Simulation summary

According to PBEsol, rhombohedral SnB₂TiO₆ (R3̄) has a frequency of the lowest Γ-point optical mode (negative values denote imaginary frequencies) of -31.27 cm^-1, an average ε_∞ of 5.896, a directionally averaged long-wavelength refractive index of 2.428 and an extraordinary minus ordinary refractive index of -0.066.